Ca4PoSe3 [R-3m, No. 166] was studied in DFT-r2SCAN, where its E_f equals -2.13 eV per atom.
Within DFT-r2SCAN, Ti8O15 [C2/m, No. 12] is found to have a calculated density of 3.93 g/cc, a signed distance to the hull of all other phases (positive above) of 78 meV/atom, a cohesion energy of 6.70 eV per atom and a total density of states (TDOS) at EF of 0.20 per eV per atom.
Within DFT-r2SCAN, Co3AlO6 [R3, No. 146] is found to have a volume per atom of 8.5 A^3/atom.
Within DFT-r2SCAN, SrSc11Zr4N16 [I4/mmm] is found to have a theoretical energy gap of 0.00 eV.